[r2SCAN+rVV10] α-quartz SiO2(10-10) with 7.6 × 10¹⁴ vicinal silanols cm⁻², etch step (*O)2SiF2 + HCl(g) → (*O)SiClF2 + *OH (HCl breaking the Si-O back bond; once the site has reacted with 1 HF), lateral cell size: 1.31 nm² (remark: so low a frequency is only rough): lower bound on the transition state's imaginary frequency = 108 cm-1
[r2SCAN+rVV10] amorphous Ta2O5 slab terminated with OH at an areal density of 4.7 nm⁻², etch step HF(g) → F (on 1 Ta) + H (on 1 OH) (HF splitting its H-F bond, starting over Ta and O), lateral cell size: 1.27 nm² (remark: one patch of a glass that a learned potential made; the surface is metastable, as it has a lower form; so low a frequency is only rough): lower bound on the transition state's imaginary frequency = 74 cm-1
[r2SCAN+rVV10] Si(111), with one H on each top Si atom, etch step (*Si)GeI3 + H2O(g) → *SiH + GeI3(OH)(g) (H2O breaking the last Ge-Si back bond), 1.15 nm² cell (remark: a structure isn't fully relaxed; so low a frequency is only rough): lower bound on the transition state's imaginary frequency = 153 cm-1
[r2SCAN+rVV10] unpassivated MgO(100) surface, etch step PF3(g) → F (on 2 Mg) + PF2 (on 2 Mg and 1 O), with the surface's Mg-O parted (PF3 breaking its P-F bond), lateral cell size: 1.41 nm² (remark: the saddle covers only a later part of the step; the saddle may be that of another motion; so low a frequency is only rough): lower bound on the transition state's imaginary frequency = 89 cm-1